Relaxed structures from a DFT study of Mn on In's site at the In core of the Lomer edge dislocation in InP (F-43m)

They can include metastable forms and reference structures, such as a clean host or a free molecule. Learned potentials proposed many of the starting structures, and made any amorphous part.

The defect in the dipole's cell (In279MnP280, charge -1, net moment 5 μB), relaxed in r2SCAN:
560
Lattice="20.6708 -20.9767 -2.0937 20.6722 20.9767 2.0832 0 0 16.707" pbc="T T T"
P 11.018 -5.455 -0.076
In 20.707 -18.766 -0.007
P 22.865 -17.263 -0.008
P 18.737 -17.207 -0.006
In 21.261 -12.771 -0.006
In 25.394 -12.804 -0.007
In 17.203 -12.646 -0.005
In 13.13 -12.452 -0.003
P 27.552 -11.351 -0.008
P 23.345 -11.26 -0.007
P 19.278 -11.202 -0.006
P 11.022 -11.101 -0.002
P 15.227 -11.097 -0.005
In 8.998 -6.907 -0.001
In 13.042 -6.906 -0.004
In 17.158 -6.822 -0.011
In 21.183 -6.735 -0.009
In 25.35 -6.732 -0.008
In 29.584 -6.654 -0.008
In 33.804 -6.655 -0.008
P 6.968 -5.432 -0.009
P 15.073 -5.432 -0.011
P 19.101 -5.224 -0.009
P 23.223 -5.224 -0.008
P 27.41 -5.177 -0.007
P 35.977 -5.177 -0.01
P 31.694 -5.069 -0.008
In 9.662 -1.21 0.021
In 12.385 -1.211 0.021
In 1.578 -0.768 0
In 5.734 -0.848 0.003
In 16.309 -0.848 0
In 20.467 -0.768 -0.005
In 24.68 -0.737 -0.006
In 28.957 -0.651 -0.009
In 34.431 -0.651 -0.009
In 38.708 -0.736 -0.011
P 20.235 -20.209 2.083
In 23.125 -15.787 2.081
In 19.006 -15.741 2.083
P 25.28 -14.314 2.081
P 21.114 -14.249 2.082
P 17.117 -14.082 2.083
In 19.286 -9.751 2.081
In 23.359 -9.756 2.081
In 27.546 -9.799 2.081
In 11.022 -9.7 2.09
In 15.208 -9.689 2.08
P 8.931 -8.321 2.084
P 13.111 -8.32 2.082
P 25.448 -8.255 2.08
P 17.261 -8.248 2.077
P 21.305 -8.217 2.08
P 29.618 -8.212 2.08
In 11.02 -4.142 2.065
In 7.071 -4.02 2.083
In 14.973 -4.021 2.082
In 18.89 -3.766 2.084
In 23.01 -3.739 2.082
In 27.262 -3.662 2.081
In 36.125 -3.662 2.079
In 31.694 -3.513 2.08
P 9.076 -2.578 2.091
P 12.967 -2.581 2.091
P 5.262 -2.282 2.088
P 16.782 -2.282 2.085
P 20.874 -2.222 2.083
P 25.041 -2.209 2.082
P 38.346 -2.208 2.078
P 29.361 -2.115 2.08
P 34.026 -2.115 2.08
In 8.509 2.004 2.087
In 13.535 2.004 2.085
In 4.218 2.177 2.087
In 17.827 2.177 2.082
In 22.009 2.211 2.082
In 26.095 2.25 2.082
In 37.294 2.25 2.078
In 29.918 2.753 2.081
In 33.471 2.753 2.08
P 11.023 3.207 2.085
P 6.463 3.608 2.085
P 15.582 3.608 2.083
P 19.851 3.713 2.083
P 23.98 3.769 2.082
P 27.809 4.066 2.081
P 35.579 4.066 2.079
P 31.694 4.468 2.081
In 8.944 8.01 2.086
In 13.101 8.01 2.086
In 17.322 8.173 2.085
In 21.455 8.205 2.083
In 25.513 8.33 2.082
In 29.586 8.524 2.081
P 11.023 9.605 2.086
P 15.165 9.626 2.085
P 19.371 9.716 2.084
P 23.438 9.774 2.082
P 27.488 9.879 2.08
In 17.366 14.244 2.084
In 21.533 14.241 2.081
In 25.556 14.153 2.076
P 19.493 15.753 2.082
P 23.614 15.752 2.079
In 20.705 -18.764 4.171
P 22.863 -17.261 4.171
P 18.735 -17.206 4.172
In 21.262 -12.772 4.17
In 25.395 -12.806 4.17
In 17.204 -12.646 4.171
In 13.133 -12.453 4.174
P 27.552 -11.352 4.169
P 23.346 -11.261 4.169
P 19.279 -11.201 4.169
P 11.022 -11.104 4.177
P 15.228 -11.096 4.17
In 8.957 -6.918 4.174
In 13.086 -6.917 4.172
In 17.184 -6.834 4.172
In 21.198 -6.741 4.171
In 25.358 -6.735 4.17
In 29.586 -6.656 4.169
In 33.802 -6.656 4.168
P 11.021 -5.528 4.173
P 6.937 -5.436 4.174
P 15.107 -5.436 4.173
P 19.122 -5.23 4.172
P 23.234 -5.227 4.17
P 27.416 -5.177 4.17
P 35.972 -5.177 4.167
P 31.694 -5.068 4.169
In 9.655 -1.227 4.176
In 12.391 -1.229 4.176
In 1.572 -0.767 4.177
In 5.729 -0.849 4.176
In 16.315 -0.849 4.173
In 20.472 -0.767 4.172
In 24.684 -0.736 4.171
In 28.96 -0.651 4.169
In 34.428 -0.651 4.168
In 38.704 -0.736 4.166
P 7.938 0.617 4.176
P 14.106 0.616 4.173
P 3.759 0.735 4.176
P 18.286 0.735 4.172
P 22.481 0.767 4.172
P 26.693 0.831 4.17
P 36.695 0.831 4.167
P 30.577 1.372 4.17
P 32.811 1.372 4.169
In 11.023 4.803 4.174
In 6.655 5.102 4.174
In 15.39 5.102 4.172
In 19.591 5.189 4.171
In 23.711 5.235 4.171
In 27.697 5.501 4.17
In 35.692 5.501 4.167
In 31.694 5.822 4.169
P 8.921 6.442 4.174
P 13.124 6.442 4.173
P 17.436 6.662 4.172
P 21.602 6.727 4.171
P 25.599 6.894 4.17
P 29.589 7.131 4.17
P 33.8 7.131 4.168
In 11.023 11.169 4.174
In 15.17 11.177 4.173
In 19.357 11.22 4.171
In 23.43 11.226 4.169
In 27.507 11.287 4.167
P 17.269 12.721 4.172
P 25.454 12.728 4.165
P 13.098 12.765 4.174
P 21.41 12.759 4.169
In 19.706 17.238 4.172
In 23.826 17.211 4.172
P 21.842 18.755 4.172
P 20.235 -20.21 6.26
In 23.125 -15.786 6.26
In 19.006 -15.74 6.261
P 25.281 -14.314 6.259
P 21.114 -14.247 6.26
P 17.117 -14.081 6.261
In 19.293 -9.757 6.26
In 23.364 -9.759 6.259
In 27.548 -9.8 6.257
In 11.022 -9.694 6.262
In 15.214 -9.694 6.261
P 8.925 -8.323 6.264
P 13.119 -8.323 6.262
P 17.269 -8.256 6.261
P 25.451 -8.257 6.258
P 21.311 -8.221 6.259
P 29.62 -8.212 6.257
In 11.022 -4.126 6.265
In 7.067 -4.02 6.263
In 14.978 -4.02 6.262
In 18.894 -3.766 6.26
In 23.013 -3.74 6.259
In 27.264 -3.662 6.258
In 36.124 -3.662 6.256
In 31.694 -3.514 6.257
P 9.071 -2.577 6.262
P 12.974 -2.577 6.263
P 5.258 -2.282 6.264
P 16.786 -2.281 6.261
P 20.878 -2.222 6.26
P 25.043 -2.208 6.259
P 38.344 -2.208 6.255
P 29.362 -2.115 6.257
P 34.025 -2.115 6.257
In 8.507 2.008 6.263
In 13.538 2.008 6.261
In 4.215 2.18 6.265
In 17.83 2.181 6.26
In 22.011 2.213 6.26
In 26.097 2.25 6.259
In 37.293 2.25 6.256
In 29.918 2.753 6.258
In 33.471 2.754 6.257
P 11.023 3.208 6.262
P 6.461 3.611 6.264
P 15.584 3.611 6.261
P 19.854 3.716 6.261
P 23.982 3.771 6.26
P 27.809 4.067 6.259
P 35.579 4.067 6.256
P 31.694 4.468 6.258
In 8.944 8.009 6.263
In 13.102 8.009 6.262
In 17.322 8.171 6.261
In 21.455 8.205 6.259
In 25.512 8.33 6.258
In 29.584 8.524 6.258
P 11.023 9.604 6.262
P 15.165 9.625 6.262
P 19.37 9.715 6.259
P 23.437 9.775 6.257
P 27.487 9.88 6.256
In 25.533 14.143 6.258
In 17.359 14.241 6.261
In 21.518 14.235 6.26
P 23.594 15.747 6.26
P 19.482 15.75 6.261
In 20.707 -18.765 8.349
P 22.866 -17.263 8.349
P 18.737 -17.207 8.349
In 21.261 -12.771 8.349
In 25.395 -12.804 8.347
In 13.132 -12.452 8.35
P 27.552 -11.351 8.346
P 23.346 -11.26 8.349
P 11.022 -11.103 8.347
In 21.198 -6.741 8.348
In 25.358 -6.735 8.347
In 29.586 -6.656 8.346
In 33.802 -6.656 8.345
P 19.122 -5.23 8.348
P 23.235 -5.227 8.348
P 27.416 -5.177 8.347
P 35.972 -5.177 8.345
P 31.694 -5.068 8.346
In 9.655 -1.227 8.348
In 12.391 -1.228 8.35
In 16.315 -0.849 8.349
In 20.472 -0.767 8.348
In 24.684 -0.737 8.348
In 28.96 -0.651 8.346
In 34.429 -0.651 8.346
In 38.704 -0.736 8.344
P 14.107 0.617 8.35
P 18.286 0.735 8.349
P 22.481 0.767 8.349
P 26.693 0.831 8.348
P 36.695 0.831 8.344
P 30.577 1.372 8.346
P 32.811 1.372 8.345
In 23.711 5.236 8.349
In 27.696 5.501 8.347
In 35.693 5.501 8.345
In 31.694 5.822 8.346
P 21.603 6.73 8.349
P 25.6 6.896 8.348
P 29.588 7.131 8.346
P 33.801 7.131 8.345
In 19.353 11.217 8.349
In 23.423 11.221 8.348
In 27.502 11.282 8.347
P 17.265 12.72 8.35
P 25.447 12.721 8.347
P 21.405 12.756 8.348
In 19.703 17.237 8.349
In 23.822 17.211 8.348
P 21.839 18.755 8.348
In 17.204 -12.646 8.35
P 19.279 -11.201 8.351
P 15.229 -11.096 8.352
In 8.958 -6.917 8.353
In 13.086 -6.917 8.351
In 17.184 -6.834 8.35
P 11.022 -5.527 8.358
P 6.937 -5.436 8.353
P 15.108 -5.437 8.351
In 1.572 -0.767 8.353
In 5.729 -0.849 8.352
P 7.938 0.617 8.352
P 3.759 0.735 8.354
In 11.023 4.804 8.351
In 6.655 5.102 8.354
In 15.391 5.103 8.35
In 19.592 5.191 8.35
P 8.921 6.442 8.352
P 13.125 6.442 8.351
P 17.437 6.663 8.35
In 11.023 11.168 8.351
In 15.169 11.176 8.35
P 13.097 12.765 8.351
P 20.24 -20.212 10.438
In 23.125 -15.785 10.436
In 19.006 -15.741 10.437
P 25.28 -14.313 10.435
P 21.114 -14.248 10.437
P 17.117 -14.082 10.438
In 19.286 -9.751 10.44
In 23.359 -9.756 10.437
In 27.546 -9.799 10.435
In 11.022 -9.7 10.435
In 15.208 -9.689 10.442
P 8.933 -8.319 10.444
P 13.112 -8.321 10.441
P 25.448 -8.255 10.436
P 17.262 -8.249 10.444
P 21.306 -8.217 10.439
P 29.619 -8.212 10.434
In 7.072 -4.02 10.444
In 14.974 -4.021 10.442
In 18.891 -3.766 10.436
In 23.01 -3.739 10.435
In 27.262 -3.662 10.435
In 36.126 -3.662 10.433
In 31.694 -3.514 10.435
P 9.077 -2.579 10.433
P 12.969 -2.58 10.434
P 5.262 -2.282 10.44
P 16.783 -2.282 10.436
P 20.875 -2.222 10.437
P 25.041 -2.209 10.436
P 38.346 -2.208 10.432
P 29.361 -2.115 10.435
P 34.026 -2.115 10.434
In 8.51 2.003 10.441
In 13.536 2.005 10.438
In 4.218 2.178 10.443
In 17.828 2.178 10.438
In 22.009 2.211 10.438
In 26.095 2.25 10.436
In 37.294 2.25 10.433
In 29.918 2.753 10.435
In 33.471 2.753 10.434
P 11.023 3.207 10.44
P 6.464 3.608 10.443
P 15.582 3.609 10.439
P 19.851 3.714 10.439
P 23.98 3.769 10.437
P 27.809 4.066 10.436
P 35.58 4.066 10.433
P 31.694 4.468 10.434
In 8.944 8.01 10.44
In 13.102 8.01 10.439
In 17.322 8.173 10.438
In 21.456 8.206 10.438
In 25.513 8.331 10.438
In 29.584 8.524 10.434
P 11.023 9.604 10.44
P 15.165 9.626 10.439
P 19.371 9.716 10.439
P 23.437 9.776 10.439
P 27.488 9.882 10.439
In 25.533 14.143 10.436
In 17.359 14.241 10.438
In 21.518 14.235 10.437
P 23.594 15.747 10.436
P 19.482 15.75 10.438
In 11.023 -4.142 10.468
In 20.708 -18.764 12.525
P 22.865 -17.261 12.524
P 18.736 -17.207 12.525
In 21.261 -12.771 12.525
In 25.395 -12.803 12.524
In 17.203 -12.646 12.526
In 13.13 -12.452 12.527
P 27.552 -11.35 12.523
P 23.345 -11.26 12.525
P 19.278 -11.202 12.526
P 11.022 -11.101 12.526
P 15.227 -11.097 12.528
In 9.003 -6.902 12.528
In 13.042 -6.905 12.525
In 17.16 -6.823 12.533
In 21.184 -6.736 12.527
In 25.35 -6.733 12.525
In 29.584 -6.654 12.523
In 33.804 -6.654 12.522
P 6.968 -5.433 12.535
P 15.076 -5.433 12.534
P 19.102 -5.224 12.529
P 23.223 -5.224 12.526
P 27.411 -5.177 12.524
P 35.977 -5.177 12.522
P 31.694 -5.069 12.522
In 9.663 -1.212 12.505
In 12.386 -1.209 12.503
In 1.578 -0.768 12.53
In 5.735 -0.848 12.525
In 16.31 -0.847 12.522
In 20.467 -0.768 12.525
In 24.68 -0.737 12.525
In 28.957 -0.651 12.524
In 34.431 -0.651 12.523
In 38.708 -0.737 12.521
P 7.934 0.615 12.533
P 14.113 0.619 12.53
P 3.762 0.731 12.533
P 18.283 0.732 12.528
P 22.477 0.764 12.527
P 26.69 0.83 12.525
P 36.699 0.83 12.521
P 30.577 1.371 12.523
P 32.811 1.371 12.522
In 11.023 4.804 12.527
In 6.655 5.104 12.528
In 15.391 5.104 12.526
In 19.592 5.191 12.526
In 23.711 5.236 12.525
In 27.697 5.502 12.524
In 35.692 5.501 12.521
In 31.694 5.822 12.522
P 8.921 6.443 12.528
P 13.124 6.443 12.527
P 17.436 6.664 12.527
P 21.603 6.728 12.526
P 25.6 6.895 12.525
P 29.589 7.131 12.523
P 33.8 7.131 12.521
In 11.023 11.169 12.528
In 15.171 11.178 12.528
In 19.358 11.221 12.527
In 23.43 11.226 12.528
In 27.509 11.288 12.528
P 17.269 12.721 12.528
P 25.455 12.728 12.53
P 13.098 12.765 12.528
P 21.411 12.76 12.528
In 19.706 17.238 12.526
In 23.826 17.211 12.524
P 21.842 18.755 12.525
P 11.024 -5.451 12.611
P 20.239 -20.212 14.612
In 23.125 -15.785 14.612
In 19.006 -15.741 14.614
P 25.28 -14.313 14.612
P 21.114 -14.248 14.613
P 17.117 -14.083 14.614
In 19.286 -9.753 14.614
In 23.359 -9.756 14.613
In 27.546 -9.799 14.611
In 11.022 -9.697 14.616
In 15.203 -9.688 14.615
P 8.932 -8.317 14.616
P 13.111 -8.316 14.614
P 17.26 -8.253 14.615
P 25.447 -8.255 14.612
P 21.304 -8.218 14.613
P 29.618 -8.211 14.611
Mn 11.023 -4.2 14.624
In 7.229 -4.014 14.617
In 14.816 -4.014 14.614
In 18.817 -3.76 14.613
In 22.979 -3.736 14.613
In 27.25 -3.66 14.612
In 36.137 -3.66 14.61
In 31.694 -3.512 14.611
P 9.312 -2.627 14.617
P 12.732 -2.625 14.614
P 5.376 -2.3 14.617
P 16.668 -2.3 14.614
P 20.823 -2.231 14.613
P 25.02 -2.212 14.613
P 38.367 -2.212 14.609
P 29.354 -2.117 14.611
P 34.033 -2.117 14.611
In 8.508 2.01 14.617
In 13.537 2.01 14.615
In 4.218 2.181 14.618
In 17.827 2.181 14.614
In 22.009 2.212 14.614
In 26.095 2.25 14.613
In 37.294 2.251 14.609
In 29.918 2.753 14.611
In 33.471 2.753 14.61
P 11.023 3.208 14.616
P 6.462 3.613 14.617
P 15.583 3.612 14.615
P 19.851 3.715 14.614
P 23.98 3.769 14.613
P 27.809 4.066 14.612
P 35.579 4.066 14.61
P 31.694 4.468 14.611
In 8.944 8.01 14.617
In 13.101 8.01 14.616
In 17.322 8.173 14.615
In 21.456 8.205 14.614
In 25.513 8.33 14.613
In 29.586 8.524 14.611
P 11.023 9.605 14.616
P 15.165 9.626 14.616
P 19.371 9.716 14.615
P 23.438 9.775 14.614
P 27.489 9.879 14.614
In 17.367 14.244 14.616
In 21.533 14.241 14.617
In 25.556 14.154 14.619
P 19.493 15.753 14.616
P 23.614 15.753 14.617
P 7.932 0.617 16.701
P 14.112 0.617 16.699
P 3.762 0.731 16.704
P 18.282 0.731 16.699
P 22.476 0.764 16.7
P 26.69 0.83 16.7
P 36.699 0.83 16.697
P 30.577 1.371 16.699
P 32.811 1.371 16.699
In 11.023 4.804 16.705
In 6.655 5.105 16.706
In 15.39 5.104 16.704
In 19.592 5.191 16.703
In 23.711 5.235 16.702
In 27.698 5.502 16.7
In 35.691 5.502 16.698
In 31.694 5.822 16.699
P 8.921 6.443 16.705
P 13.124 6.443 16.704
P 17.436 6.663 16.703
P 21.603 6.728 16.702
P 25.6 6.894 16.701
P 29.589 7.131 16.7
P 33.799 7.132 16.699
In 11.023 11.169 16.705
In 15.171 11.178 16.704
In 19.358 11.22 16.703
In 23.43 11.224 16.702
In 27.513 11.288 16.701
P 17.269 12.721 16.703
P 25.456 12.724 16.701
P 13.098 12.765 16.704
P 21.412 12.758 16.702
In 19.737 17.241 16.703
In 23.899 17.216 16.702
P 21.893 18.746 16.702
